DFT results

r2SCAN+rVV10 run on amorphous SiO2 surface with 4.1 OH groups per nm², band of the O-H stretch of weakly hydrogen-bonded OH bonded to Si (one mode per cell) at the reacting site after the step O-H* + Si2Cl6 → O-Si(SiCl3)Cl2* + HCl (SiCl3 = trichlorosilyl), 1.5 nm² cell (remark: not checked against measurements; one small patch, and a learned potential made the glass; the product may have lower forms) finished: IR intensity per cell from the dynamic dipole normal to the surface = 25 km/mol
rev-vdW-DF2 run on (001) face of silicon (2×1 structure, rest of the surface covered with H), band of the wag of SiH2 bonded to two Si (mixed with the twist of SiH2 bonded to two Si; one mode per cell) at the reacting site after the step Si2H6(g) → Si2H5* + H* (at the two atoms of one dimer (bare Si and bare Si)), 2.4 nm² cell (remark: not checked against measurements; the product may have lower forms) finished: IR intensity per cell from the dynamic dipole normal to the surface = 40 km/mol
DFT (PBEsol) run on β-Si3N4(0001) functionalized with NH2 at 6.0/nm² and NH at 6.0/nm², band of the bend of NH bonded to two Si (the 2nd highest in wavenumber of 3 such; one mode per cell) at the reacting site after the step N-H* + SiMe3Cl → N-SiMe2Cl* + CH4, 1.5 nm² cell (remark: not checked against measurements; the product may have lower forms) finished: IR intensity per cell from the dynamic dipole normal to the surface = 0.0 km/mol